crystal, symmetry, functional, result
Ag2InBS4, #82, r²SCAN, ΔE_hull 23 meV atom⁻¹; cohesive energy 3.72 eV atom⁻¹; crystal density 4.82 g/cm^3
ErScS3, #62, r²SCAN, dimensionless Fröhlich coupling strength for electrons 1.75; electron polaron binding energy 72 meV; m*_pol (electron) 1.6 m_0; dimensionless Fröhlich hole–phonon coupling constant 1.37; E_bind of the hole polaron 57 meV; m* (hole polaron) 0.78 m_0
TaNiGa, #216, r²SCAN, rms vibrational amplitude of tantalum along a single axis at T = 0 K 0.027 Å; rms vibrational amplitude of nickel along a single axis at T = 0 K 0.036 Å; rms vibrational amplitude of gallium along a single axis at T = 0 K 0.037 Å
CdCN3H6Br3, #15, r²SCAN+rVV10, phonon cutoff frequency 3652 cm-1; highest long-wavelength LO phonon frequency ωLO 3650 cm-1